DFT results

r²SCAN+rVV10 gives the 2×1-reconstructed Si$_{0.5}$Ge$_{0.5}$(100) surface, one H on each dimer atom, after it has adsorbed 2.4 HCl per nm² (lateral cell area of 1.23 nm²) (remark: a rebuilt layer, which a real surface needn't reach; from a provisional projection; one random arrangement of the alloy) a mean ICOHP of the intact back bonds to Ge, Si before the modification (surface Ge bonded to 1 H of the added atoms) of -5.26 eV and a mean ICOHP of the intact back bonds to Ge, Si after the modification (surface Ge bonded to 1 H of the added atoms) of -5.40 eV.